Computed values

According to HSE12s, rhombohedral ordered Hg₀.₂Cd₀.₈S₀.₂Se₀.₈ in R3m, #160 has a volume per atom of 28.3 Å³/atom.